Computed values

Within r2SCAN+rVV10 with HSE06 band edges, Pnma TcP3(100) on Fd-3m MgRh2O4(111) is found to have a valence band offset Ev(TcP3) − Ev(MgRh2O4) of 0.501 eV and a conduction band offset Ec(TcP3) − Ec(MgRh2O4) of -1.67 eV. a TiS3(001)/CdP2(010) heterostructure, coincidence cell 2 was studied in r2SCAN+rVV10 with HSE06 band edges, where its valence band offset Ev(TiS3) − Ev(CdP2) equals -0.558 eV and its conduction band offset Ec(TiS3) − Ec(CdP2) equals -1.59 eV. Within r2SCAN+rVV10 with HSE06 band edges, HfS2 on Mo0.25W0.75S2 (remark: this method failed a lab check: barrier for holes) is found to have a valence band offset Ev(Mo0.25W0.75S2) − Ev(HfS2) of 0.891 eV. the Cu/GaAs(110) interface was studied in DFT (r2SCAN), where its interface energy E_int equals 1.10 J/m^2. the NdZn(111)/Ba5Nb4O15(0001) interface was studied in r2SCAN+rVV10 (remark: this method failed a lab check: work of separation), where its interface separation energy equals 1.68 J/m^2. Within HSE06+SOC, Si/Si0.6875Ge0.3125 on Si0.78125Ge0.21875(001) is found to have a conduction band offset Ec(Si0.6875Ge0.3125) − Ec(Si) of 0.242 eV, a valence band offset Ev(Si) − Ev(Si0.6875Ge0.3125) of -0.218 eV, a theoretical Eg(Si) of 0.979 eV and a theoretical Eg(Si0.6875Ge0.3125) of 1.00 eV. Within r2SCAN+rVV10, P63/mmc Mg(10-10) on I4/mmm Nd2O2Te(103) (remark: this method failed a lab check: work of separation) is found to have an interface separation energy of 0.838 J/m^2. Within r2SCAN+rVV10, the SiS2(110)/SrTiO3(100) interface, coincidence cell 2 is found to have an interface separation energy of 0.328 J/m^2, a shortest nearest-neighbor distance across the interface of 2.83 Å and an interface dipole potential step ΔV of -1.02 eV. Within DFT (r2SCAN), La4Ga3Ge [Pmm2] is found to have a density of 6.24 g/cm^3, an E_compound − E_competing phases of 15 meV atom⁻¹, a cohesion energy of 4.29 eV per atom and a DOS at the Fermi level of 0.62 per eV per atom. Within r2SCAN+rVV10 with HSE06 band edges, an AgYTe2(100)/TiO2(100) (P42/mnm) heterostructure, coincidence cell 2 is found to have a valence band offset Ev(AgYTe2) − Ev(TiO2) of 2.91 eV and a conduction band offset Ec(AgYTe2) − Ec(TiO2) of 0.969 eV. Within r2SCAN+rVV10 with HSE06 band edges, a RbO(001)/SrZrN2(10-14) heterostructure is found to have a valence band offset Ev(RbO) − Ev(SrZrN2) of 0.415 eV and a conduction band offset Ec(RbO) − Ec(SrZrN2) of 2.77 eV. Within r2SCAN+rVV10, the Co2Al9(001)/CuFeO2(01-12) interface (remark: this method failed a lab check: work of separation) is found to have an interface separation energy of 2.05 J/m^2.